Computed values

DFT-HSE06 run on ordered Rb0.2K0.8F (space group C2/m, No. 12) finished: minimum interatomic distance = 2.652 angstrom
DFT-HSE06 run on AsGePZn (space group Cc, No. 9) finished: minimum interatomic distance = 2.341 angstrom